Formula & Symmetry & Method & Average Nb-site bond length (10 nearest neighbors) [angstrom] \\
\hline
WNbGeSi3 & Cm & DFT-r2SCAN & 2.698 \\